Simulation summary

* gaseous BH(OEt), name: ethoxohydridoboron: G0W0@ωB97X-D3(BJ)//ωB97X-D3(BJ) (remark: not checked against measurements) binding energy of occupied level 7 (counted from the highest, with levels of like energy grouped) 14.3 eV, binding energy of occupied level 8 (counted from the highest, with levels of like energy grouped) 14.5 eV, binding energy of occupied level 9 (counted from the highest, with levels of like energy grouped) 14.8 eV, binding energy of occupied level 10 (counted from the highest, with levels of like energy grouped) 15.5 eV, binding energy of occupied level 11 (counted from the highest, with levels of like energy grouped) 16.9 eV, binding energy of occupied level 12 (counted from the highest, with levels of like energy grouped) 18.3 eV
* gaseous SnF2(OH), name: difluoro(hydroxo)tin: G0W0@ωB97X-D3(BJ)//ωB97X-D3(BJ) (remark: not checked against measurements) binding energy of occupied level 7 (counted from the highest, with levels of like energy grouped) 14.9 eV, binding energy of occupied level 8 (counted from the highest, with levels of like energy grouped) 15.2 eV, binding energy of occupied level 9 (counted from the highest, with levels of like energy grouped) 15.7 eV, binding energy of occupied level 10 (counted from the highest, with levels of like energy grouped) 16.5 eV, binding energy of occupied level 11 (counted from the highest, with levels of like energy grouped) 16.8 eV, binding energy of occupied level 12 (counted from the highest, with levels of like energy grouped) 18.2 eV